formula & space group & system & method & remark & low-frequency dielectric constant & experiment \\
\hline
zinc-blende CdS & F-43m & +3% biaxial strain in the (111) plane & PBE & doubtful & 11.3 & unstrained CdS (P63mc): static permittivity 9.53 (compressional-mode transducer orientation) \\
TiO$_2$ (titanium dioxide) & P3$_1$21 & - & PBEsol & - & 8.1 & TiO2 (rutile, P42/mnm): static permittivity 100 (static) \\
B$_3$Sb$_2$As & Imm2 & (001) biaxial strain, ε = -0.75% & PBEsol & doubtful & 11.5 & - \\
Mg$_2$SnSiN$_4$ & I$\bar{4}$ & uniaxial strain ∥ [001]: +1.6% & r2SCAN & - & 8.9 & - \\